Computed values

* O5PTa in P4/n, no. 85: r²SCAN+rVV10 volumetric mass density 5.96 g/cm^3, energy relative to competing phases -165 meV atom⁻¹, cohesive energy of the solid 6.56 eV per atom
* Ba9La2Ti12O36 (barium lanthanum titanium oxide) in P3m1, no. 156: r2SCAN meta-GGA net magnetic moment μ 0.00 μ_B/atom